With MACE-MPA-0 (machine-learned potential), we obtain for CsAgTeS₃ in P2₁/c a Hill shear modulus of 8.09 GPa, a Young's modulus (Voigt–Reuss–Hill average) of 20.73 GPa, a Poisson's ratio (Voigt–Reuss–Hill average) of 0.281, a polycrystalline longitudinal sound velocity of 2.566 km/s, a S-wave velocity of the polycrystalline material of 1.417 km/s and a Debye temperature Θ_D from the average sound velocity of 148.2 K.
With r²SCAN, we obtain for a (010)-oriented surface of BaNiF₄ (barium nickel fluoride) in Cmc2₁ (21.6 Å film) a mean nearest-neighbor separation of 2.087 angstrom, a height difference between the highest and lowest nuclei in the film of 20.03 angstrom and a shortest interatomic distance of 1.938 angstrom.
Calculations on Ho2PdZn in P4/mmm with GGA-PBEsol yield a net spin moment of 1.79 μ_B/atom.
Calculations on a (100)-oriented surface of Pd₈SnAs₂ in P1̄ (13.4 Å film) with GGA-PBEsol yield a calculated energy band gap of 0.00 eV.
Calculations on a Nb-for-Mg substitution (NbMg) in Mg₂C (dimagnesium carbide) in Fm3̄m (1 in 32) with HSE06 (remark: doubtful: it includes the strain energy of another functional's geometry) yield a substitution energy E_sub of 1.78 eV.
Calculations on Ga substituting for Cd (site 2 of 2) in MgCdSe2 in Cm (1 in 8) with HSE06 yield a calculated widest gap in the density of states around E_F of 2.108 eV and a calculated E_gap (HOMO-LUMO) of 0.000 eV.
With AM05, we obtain for a Ge-for-Al substitution (GeAl) (site 3 of 3) in GaAl₅P₆ in P4̄m2 (1 in 20) (remark: doubtful: it includes the strain energy of another functional's geometry) a substitution energy E_sub of 1.68 eV.
Calculations on S substituting for I in SrHOI in P63mc (1 in 8) with r2SCAN+rVV10 yield a substitution energy E_sub of 2.42 eV.
Calculations on a (100)-oriented surface of Pb₂CdS₃ in Imm2 (10.6 Å film) with r²SCAN yield an electron affinity of 4.07 eV.
Calculations on Mn₃FeZn₂Al₂ in Fmmm with r²SCAN yield a bulk modulus B_0 of 116 GPa.
When CdS (F-43m) is measured, the band gap is 2.4 eV (sphalerite). Calculations on cubic cadmium sulfide in F4̄3m with PBEsol+D3(BJ) yield a calculated energy band gap of 1.27 eV.
With r²SCAN, we obtain for a neutral Zn vacancy (VZn) (site 5 of 5) in Hg₃Zn₅S₇Se in P3m1 (48-atom cell) (remark: doubtful: the moment doesn't fit the electron count, so bands are partly filled on this k-mesh) a calculated widest gap in the density of states around E_F of 0.965 eV and a calculated E_gap (HOMO-LUMO) of 0.000 eV.
Calculations on a Cu-for-In substitution (CuIn) in Pd₃In in Pm3̄m (25% Cu) with r²SCAN yield a density of states within about 0.4 eV of the Fermi energy of 0.801 states/eV per atom.
With WC, we obtain for a Ni-for-Cu substitution (NiCu) (site 2 of 2) in Co₃Ag₂Cu₂ in R3m (25% Ni) a density of states within about 0.4 eV of the Fermi energy of 0.835 states/eV per atom, a spin polarization P close to the Fermi level of -61.74 %, a net spin magnetic moment per cell of 10.65 μB and a maximum spin magnetic moment on a single atom of 1.748 μB.
Calculations on Ca3Ag2Zn in Cmmm with GGA-PBEsol yield a density of states within about 0.4 eV of the Fermi energy of 0.704 states/eV per atom.
Calculations on ordered GaSe₀.₅S₀.₅ in Pmn2₁ with HSE06+D3(BJ) yield a calculated widest gap in the density of states around E_F of 2.130 eV and a calculated E_gap (HOMO-LUMO) of 2.130 eV.